[HSE06 ΔSCF on r2SCAN+rVV10 geometries] uncovered (111) face of In2O3 in its bixbyite form, surface In atom (bonded to 5 O; 0.9 Å below the adsorbate-free surface's top heavy atom) beside intact adsorbed MoF6, coverage 0.56 per nm² (remark: its lab check passed, but had no case like this; partly dissociated, with a bond stretched by over 18%; its calibration, in a metal, may not carry over; at best metastable, as a reacted form is lower; a bond of the surface opens): In 3d5/2 BE (vs. E_vac of the adsorbate-free surface, one-point calibration to experiment) = 449.46 eV